Calculated properties

Compound  Space group  System  Method  Result
Bi3Mo2AsO12  P1  -  r²SCAN's bands fitted to HSE06's (with spin-orbit coupling)  bandgap of the input band structure (HSE06 with SOC) 3.21 eV
Zr$_2$Zn  I4/mmm  (105) face  r2SCAN meta-GGA  surface formation energy 1.76 J m-2